{"formula": "CaPb2SnTe4", "sg": "P2/m", "xc": "GGA-PBEsol", "remark": "doubtful", "mean electron mass [electron masses]": 0.12}
{"formula": "ordered Mg0.5Cd0.5Se", "sg": "P-4m2", "xc": "r²SCAN", "mean electron mass [electron masses]": 0.17}
{"formula": "LaTaN2O", "sg": "Pbcm", "xc": "vdW-DF", "mean electron mass [electron masses]": 0.73}
{"formula": "BeCdSn2P4", "sg": "I-4", "xc": "MS2", "remark": "doubtful", "mean electron mass [electron masses]": 0.15}
{"formula": "InAl4As3Sb2", "sg": "Cm", "xc": "HSE12", "remark": "doubtful", "mean electron mass [electron masses]": 0.11}
{"formula": "Ge2Mg2Se3Te", "sg": "Cm", "xc": "GGA-PBEsol", "mean electron mass [electron masses]": 0.23}
{"formula": "YAgS2", "sg": "P-421m", "xc": "r2SCAN+SOC", "mean electron mass [electron masses]": 0.48}
{"formula": "MgHg2Zn2Te5", "sg": "I-4m2", "xc": "GGA-PBEsol", "mean electron mass [electron masses]": 0.04}
{"formula": "LiNbO3-type ZnSnO3", "sg": "R3c", "xc": "HSE", "mean electron mass [electron masses]": 0.23}
{"formula": "InSbTe3", "sg": "Pnma", "case": "freestanding sheet, 3 ML", "xc": "r2SCAN+D3(BJ)", "mean electron mass [electron masses]": 0.36}
{"formula": "Mg5CdHg2Se8", "sg": "Cm", "xc": "r²SCAN", "mean electron mass [electron masses]": 0.13}
{"formula": "Mo3Te2Se4", "sg": "Cm", "xc": "r2SCAN+D3(BJ)", "remark": "doubtful", "mean electron mass [electron masses]": 0.59}